{"compound": "W adatom on a free-standing 1T-HfS₂ monolayer containing a single top-layer S vacancy", "system": "at its most stable site", "method": "r2SCAN+rVV10", "signed height from the midplane of the layer, positive above [Å]": -1.78, "W Bader charge [e]": 0.32, "Hirshfeld spin population of W, N↑ − N↓ [μ_B]": 1.00, "total spin moment M_tot [μ_B]": 2, "shortest tungsten–sulfur distance [Å]": 2.31, "shortest tungsten–hafnium distance [Å]": 2.80}
{"compound": "single Ca atom on freestanding monolayer 1H-MoSe₂ with one Mo and three adjacent Se atoms removed from the upper face", "system": "binding site reached from above the sheet", "method": "r2SCAN+rVV10", "remark": "this method missed its lab check", "signed height from the midplane of the layer, positive above [Å]": 1.00}
{"compound": "one Zr atom on a free-standing InSe monolayer missing one Se atom from its upper face", "system": "at its most stable site", "method": "r2SCAN+rVV10", "signed height from the midplane of the layer, positive above [Å]": 0.00, "Zr Bader charge [e]": 1.25, "Hirshfeld spin population of Zr, N↑ − N↓ [μ_B]": 0.00, "total spin moment M_tot [μ_B]": 0.0, "shortest zirconium–indium distance [Å]": 2.83, "shortest zirconium–selenium distance [Å]": 2.86}